r²SCAN on HSE06 geometries run on monoclinic HfO₂ (space group P2₁/c), calcium–sulfur complex (CaHf–SO), charge -1, spin 1/2, on the O site with 3 Hf at a mean 2.08 Å, about C1 symmetry, nucleus: O with 2 Hf at 1.97 to 2.03 Å and 1 Ca at 2.22 Å, 3.11 Å from the atom with the most spin (remark: this charge is never the stable one; in a test radical the isotropic part was over 25% off the all-electron value) finished: isotropic ¹⁷O hyperfine coupling a = -6.70 MHz, axial ¹⁷O hyperfine coupling b (A∥ = a + 2b) = -2.98 MHz